DFT results

## rutile-type OsO2
LDA results
density of electronic states g(E) within roughly 0.2 eV on either side of the Fermi level: 0.510 states/eV per atom

## orthorhombic CaSn (No. 63), in the BaSn lattice
r²SCAN results
density of electronic states g(E) within roughly 0.2 eV on either side of the Fermi level: 0.403 states/eV per atom
mean magnitude of the group velocity on the Fermi surface: 4.165 10⁵ m/s
isotropically averaged Drude plasma energy: 2.437 eV
ρ × λ (directional average): 42.82 10⁻¹⁶ Ω m²

## B2 ScRu
r²SCAN results
density of electronic states g(E) within roughly 0.2 eV on either side of the Fermi level: 0.786 states/eV per atom
mean magnitude of the group velocity on the Fermi surface: 5.948 10⁵ m/s
isotropically averaged Drude plasma energy: 7.597 eV
ρ × λ (directional average): 6.524 10⁻¹⁶ Ω m²

## tetragonal Pd2GeSi (No. 123)
LDA results
density of electronic states g(E) within roughly 0.2 eV on either side of the Fermi level: 0.481 states/eV per atom
mean magnitude of the group velocity on the Fermi surface: 6.631 10⁵ m/s